{"compound": "3R-moly disulfide", "system": "under +6.75% shear between [11-20] and [0001]", "experiment": "MoS2 (P63/mmc): electron mass 0.85 m_e (approximate, electron-doped surface layer, density of order 1e13 cm-2, ARPES)", "method": "GFN1-xTB (tight binding)", "remark": "doubtful: it relaxed to a cell whose proportions differ from the given one's by over 8%", "electron band mass [m0]": 0.79}
{"compound": "SnGeSe2", "space_group": "Pm", "system": "-1.5% uniaxial strain along [010]", "method": "r2SCAN+rVV10", "electron band mass [m0]": 0.36}